First-principles data

formula	system	functional	remark	energy of the transition state relative to the neutral passivated site alone and H2 in the gas [eV]
an N dangling bond (backed by three Ga) near the interface of Si3N4 on the polar faces of GaN	0.9 Å into the GaN from interface 2, the N face, (000-1), of GaN against Si3N4, total charge 0, reaction: N-H + H′2 → N-H′ + HH′	HISS	one path at one site in one model; more than one step, with one saddle converged; not checked against measurements	2.45